DFT results

1. zirconium tungstate in Pmn21, point defect Cl_O (site 4 of 6), substituted fraction x = 1/32: r2SCAN+rVV10 (remark: doubtful: it includes the strain energy of another functional's geometry) ΔE_sub 1.8 eV
2. ReMoTiS6 in Cm, two-dimensional crystal, 1L: HSE06+D3(BJ) calculated bandgap 0.0 eV
3. AuBe12 in I4/mmm, point defect Ag_Au, substituted fraction x = 1/4: r²SCAN density of states within about 0.4 eV of the Fermi energy 0.230 states/eV per atom
4. La2Ir in P-3m1, (10-10) surface, 14.6 Å film: r²SCAN surface energy γ 0.9 J/m²